First-principles data

the H3O⁺-assisted cleavage of the Si–N bond of Si(NH2)3-NHSi(OH)3 (a Si3N4 model cluster) by HF in water (3 extra explicit H2O, [preassociated etchant] = 1 M, associative mechanism) was studied in ωB97M-V/SMD//B3LYP-D4 (remark: this method missed its lab check), where its Gibbs energy of the eighth transition state relative to the separated reactants (Si-N breaks, 25 °C) equals -107.2 kJ/mol and its Gibbs energy of the product complex relative to the separated reactants (25 °C) equals -194.3 kJ/mol.
Within ωB97M-V/SMD//B3LYP-D4, the aqueous cleavage of the Si-N bond of SiH(NH2)2-NHSiH3 (a cluster model of hydrogen-rich nitride or polysilazane) by water (helped by H3PO4) (3 further explicit waters, etchant at 1 mol/L, associative path) (remark: this method missed its lab check; no saddle was found, so a constrained structure stands in for it) is found to have a Gibbs energy of the eighth transition state relative to the separated reactants (Si-N breaks, 25 °C) of -24.8 kJ/mol.